Simulation summary

formula & case & functional & d_min(Ru–H) [angstrom] & d_max(Ru–H) [angstrom] & minimum Ru–Ru bond length [angstrom] & longest Ru-Ru bond distance [angstrom] & Ru–Si bond length to the adsorbate [angstrom] \\
\hline
H_fcc/Ru(0001) at θ_H = 1 & surface Ru atom (bonded to 4 H and 9 Ru, and to Si of the adsorbate; 0.3 Å above the adsorbate-free surface's top heavy atom; one of 2 alike) beside intact adsorbed SiH3(NEt2), surface coverage 0.99 nm⁻² & r²SCAN+rVV10 & 1.66 & 1.93 & 2.70 & 2.86 & 2.38 \\